Hf2TiSe4 (C2/m, No. 12)
functional: DFT-r2SCAN
NN Ti–Se separation: 2.62 Å
NN Hf–Se separation: 2.66 Å

Nb2Ru3Ga (Cmmm, No. 65)
functional: DFT-r2SCAN
real part ε_1 of the complex permittivity for 633 nm light: 21
ε_2 at 633 nm: 25

CsNa2CuBr4 (Cmcm, No. 63)
functional: r²SCAN+rVV10
NN Cu–Br separation: 2.42 Å
NN Na–Br separation: 2.94 Å
NN Cs–Br separation: 3.53 Å

Bi3Mg2Nb3O14 (R-3m, No. 166)
functional: DFT-r2SCAN
O 2p electron count per atom (filled states): 5.0
O 2p-band center vs. VBM (occupied states): -2.54 eV